Simulation summary

With rev-vdW-DF2, we obtain for the band of the Si-H stretch of SiH bonded to Ge and two Si (one mode per cell) at the reacting site before the step Cl* + H* → HCl(g) (at two bonded surface atoms (Si-Cl and Ge-H)) on Si(110) surface with all other sites capped by H (cell area 1.3 nm²) a harmonic wavenumber of 2081 cm-1.
Calculations on As on Si's site next to C on Si's site in alpha-quartz SiO2 in P3221 (charge +1, C1 symmetry, local vibrational mode: the 2nd highest of 2) with HSE06 at r2SCAN's lattice (remark: its lab check passed, but had no case like this) yield a harmonic wavenumber of 1533 cm-1.
With PBEsol, we obtain for the band of the antisymmetric Mo-O stretch of O bonded to Mo (one mode per cell) at the reacting site after the step Si-H* + MoO2Cl2 → Si-MoO2Cl* + HCl on Si0.5Ge0.5(100)-(2×1):H (one H bonded to each dimer atom) (cell area 1.2 nm²) (remark: one random arrangement of the alloy; the product may have lower forms) a harmonic wavenumber of 963 cm-1.
Calculations on the vacancy-hydrogen pair (Vac_O–H_i) in monoclinic hafnium(IV) oxide in P21/c (charge -2, at a 4-fold site of O, C1 symmetry, local vibrational mode: the 3rd highest of 3) with HSE06 at r2SCAN's lattice (remark: may lie within the host's longitudinal optical band) yield a harmonic wavenumber of 898 cm-1.